Simulation summary

A neutral aluminum-on-arsenic antisite (AlAs) in Al3GaP2As2 (P-4m2) (32 atoms per supercell) was studied in r2SCAN meta-GGA (remark: doubtful: the moment doesn't fit the electron count, so bands are partly filled on this k-mesh), where its net spin moment of the cell equals 0.663 μB and its largest spin moment on one atom equals 0.065 μB.
A neutral oxygen vacancy (VO) (site 3 of 8) in TiHfSi2O8 (Cm) (36 atoms per supercell) was studied in WC, where its net spin moment of the cell equals 2 μB.
Within HSE06 hybrid DFT, Hg substituting for Al (site 1 of 2) in Ga3Al2N4P (Cm) (1 in 6) (remark: doubtful) is found to have a net spin moment of the cell of 0.000 μB and a largest spin moment on one atom of 0.000 μB.
Within B1WC, gallium on the zinc site (GaZn) in ZnFr2Se2 (Ibam) (1 of 6 replaced) (remark: doubtful) is found to have a net spin moment of the cell of 0.500 μB and a largest spin moment on one atom of 0.129 μB.
Vanadium on the tin site in SnAg2Se3 (Cm) (1 of 6 replaced) was studied in r²SCAN+rVV10, where its net spin moment of the cell equals 1 μB and its largest spin moment on one atom equals 1.160 μB.
Ruthenium on the tungsten site (RuW) in tetragonal WBaO4 (dopant: Ru, 10%) was studied in r2SCAN meta-GGA, where its net spin moment of the cell equals 2 μB and its largest spin moment on one atom equals 0.926 μB.
Within DFT-LDA, selenium on the iodine site (SeI) in KRbBrI (P4/mmm) (1 of 8 replaced) is found to have a net spin moment of the cell of 1 μB and a largest spin moment on one atom of 0.803 μB.
Within DFT (PBEsol), a neutral Au vacancy in CsRbAuP (Amm2) (32-atom cell) (remark: doubtful: the moment doesn't fit the electron count, so bands are partly filled on this k-mesh) is found to have a net spin moment of the cell of 0.731 μB and a largest spin moment on one atom of 0.131 μB.
Gold on the copper site (AuCu) in Nb2CuO6 (P-1) (1 of 4 replaced) was studied in DFT (PBEsol) (remark: not the ground state; doubtful: two programs disagree under PBEsol), where its net spin moment of the cell equals 2 μB.
Mercury on the aluminum site (HgAl) (5-fold site) in andalusite (Al2SiO5) (1 of 8 replaced) was studied in DFT (PBEsol), where its net spin moment of the cell equals 1 μB and its largest spin moment on one atom equals 0.268 μB.
Within DFT (PBEsol), selenium on the gallium site (SeGa) in zinc-blende GaP (dopant: Se, 6.25%) is found to have a net spin moment of the cell of 1 μB and a largest spin moment on one atom of 0.238 μB.
Bismuth on the sulfur site (BiS) in chalcopyrite GaCuS2 (1 of 16 replaced) was studied in r2SCAN meta-GGA, where its net spin moment of the cell equals 1 μB and its largest spin moment on one atom equals 0.209 μB.
Within PBEsol+SOC, copper on the nickel site (CuNi) in wolframite-type MoNiO4 (1 of 4 replaced) (remark: not the ground state; doubtful: the moment doesn't fit the electron count, so bands are partly filled on this k-mesh) is found to have a net spin moment of the cell of 5.798 μB, a largest spin moment on one atom of 1.435 μB and a largest orbital moment on one atom, in size of 0.142 μB.
A neutral Mo vacancy (site 4 of 4) in Mo2S3Te (Pmm2) (24-atom cell) was studied in r2SCAN meta-GGA (remark: doubtful: the moment doesn't fit the electron count, so bands are partly filled on this k-mesh), where its net spin moment of the cell equals 2.854 μB and its largest spin moment on one atom equals 0.296 μB.
Arsenic on the selenium site (AsSe) in a sheet of Sn3S4Se2 (dopant: As, 25%) was studied in DFT (PBEsol) (remark: doubtful), where its net spin moment of the cell equals 0.333 μB and its largest spin moment on one atom equals 0.065 μB.
Within DFT (PBEsol), Fe substituting for Mn in BaMnF4 (Cmc21) (1 in 4) (remark: not the ground state) is found to have a net spin moment of the cell of 19 μB and a largest spin moment on one atom of 4.284 μB.